Formula  Space group  Method  Result
RbAsCl4  C2  HLE16  average high-frequency dielectric constant 2.507; orientationally averaged refractive index in the long-wavelength limit 1.583
BiAg₂LiCl₆  R3, no. 146  HLE16  average high-frequency dielectric constant 3.125; orientationally averaged refractive index in the long-wavelength limit 1.768; birefringence (n_e − n_o) -0.034